DFT results

At the harmonic transition-state theory on RPBE//rev-vdW-DF2 level, the reaction Rh(acac)3* + O* → Rh(CH3C(O)CHC(CH2)O)(acac)2* + OH* on Rh(111) (acac: acetylacetonate) (remark: the barrier may be too low, as DFT didn't follow the whole path) shows a common logarithm of the rate constant of the forward reaction in s⁻¹ per site, at 200 °C and unit coverages of 3.7, a common logarithm of the rate constant of the forward reaction in s⁻¹ per site, at 300 °C and unit coverages of 5.3, a common logarithm of the rate constant of the forward reaction in s⁻¹ per site, at 400 °C and unit coverages of 6.5 and a common logarithm of the rate constant of the back reaction in s⁻¹ per site, at 300 °C and unit coverages of 10.2.